Computed values

Crystal & Symmetry & Functional & Result \\
\hline
YbPdSn & No. 62 & DFT (r2SCAN) & imaginary part of the interband dielectric function at 3 eV 9.7; imaginary part of the interband dielectric function at 5 eV 7.2 \\
SrMgAg$_{4}$Sn$_{2}$ & No. 166 & DFT (r2SCAN) & imaginary part of the interband dielectric function at 0.5 eV 27; imaginary part of the interband dielectric function at 0.75 eV 22; imaginary part of the interband dielectric function at 1 eV 32; imaginary part of the interband dielectric function at 1.25 eV 33; imaginary part of the interband dielectric function at 1.5 eV 25; imaginary part of the interband dielectric function at 2 eV 21 \\